Calculated properties

At the DFT-HSE06 level, alpha-boron (space group R-3m) (uniaxial strain ∥ [11-20]: +1.6%, transverse dimensions constant) shows an average nearest-neighbor distance of 1.721 angstrom, a minimum first-shell coordination distance d_min of B of 1.667 angstrom and a d_max from B to its first coordination shell of 2.058 angstrom. According to DFT (LDA), ZnSnH6 (space group R-3) has a mean density of states in a window of roughly ±0.2 eV centred on E_F of 0.129 states/eV per atom. At the PBEsol+DMFT level, FeCo3N (space group Pm-3m) (-1.2% [110] uniaxial strain) shows a long-time d-shell moment in the paramagnet (maximum over sites) of 2.803 μB and a largest equal-time local magnetic moment of any d shell of 2.926 μB. At the DFT (LDA) level, HfTiSSe2Te (space group Pm) (sheared by +4.5% between the [001] and [010] axes) (remark: doubtful: the cells may differ in a second way, such as a distortion that only some of them made, so their differences needn't come from the stated change) shows a mean density of states in a window of roughly ±0.2 eV centred on E_F of 0.176 states/eV per atom. At the MACE-MPA-0 (machine-learned potential) level, CaSnTeO6 (space group P312) shows a lowest zone-centre optic mode frequency (negative when imaginary) of 128.3 cm⁻¹. At the BEEF-vdW level, CrRh2Te4 (space group C2/m) (-3% biaxial strain in the (100) plane, other dimensions held) shows a magnetic moment per atom of 0.34 μ_B/atom. According to r²SCAN+D3(BJ), ordered TiCl1.5Br1.5 (space group Amm2) has a unit-cell parameter a of 5.811 angstrom, a b-axis lattice constant of 11.08 angstrom, a c of 6.438 angstrom, a volumetric mass density of 3.540 g/cc, an average nearest-neighbor distance of 2.456 angstrom and a minimum first-shell coordination distance d_min of Br of 2.513 angstrom. According to DFT-r2SCAN, CuFe2Si (space group Fm-3m) (remark: doubtful) has a lowest zone-centre optic mode frequency (negative when imaginary) of 207.2 cm⁻¹. At the DFT-PBEsol level, uranium diarsenide (UAs2) (space group Pnma) (+3.6% (100) biaxial strain) shows a unit-cell parameter a of 6.689 angstrom, a b-axis lattice constant of 3.959 angstrom, a c of 9.580 angstrom, a volumetric mass density of 10.15 g/cc, an average nearest-neighbor distance of 2.796 angstrom and a minimum first-shell coordination distance d_min of As of 2.652 angstrom. According to DFT-PBEsol, In2Ga5PSb6 (space group R3m) (+1.2% [0001] uniaxial strain) has a volume of 29.2 A^3/atom. According to DFT-PBEsol, Mo3Co2NiSi3 (space group P3m1) has an elastic stiffness coefficient c33 of 304.3 GPa, an elastic stiffness coefficient c44 of 35.58 GPa, an isotropic Poisson ratio (VRH) of 0.425, an isotropic aggregate V_P of 5.865 km/s, a transverse sound velocity v_t of the polycrystalline aggregate of 2.116 km/s and a Debye temperature (elastic) of 297.0 K. According to DFT (LDA), ZnCdGe2P2As2 (space group C2) (sheared by +3% between the [010] and [100] axes) has a calculated minimum direct band gap of 0.275 eV. At the MACE-MPA-0 (machine-learned potential) level, Sc3CrN4 (space group P2/c) shows a volume of 10.7 A^3/atom. According to r²SCAN+rVV10, W2CrSe4Te2 (space group P3m1) (+0.75% (0001) biaxial strain) has a volume of 22.7 A^3/atom. According to DFT-PBEsol, ScMnPb (space group Pnma) has a volumetric mass density of 8.409 g/cc, an average nearest-neighbor distance of 2.800 angstrom, a unit-cell parameter a of 7.115 angstrom, a b-axis lattice constant of 4.157 angstrom, a c of 8.202 angstrom and an average nearest-neighbor distance at the 9-coordinate Pb site of 2.871 angstrom. At the DFT-r2SCAN level, Sr3Ni2O5 (space group Cmmm) shows a volume of 13.6 A^3/atom.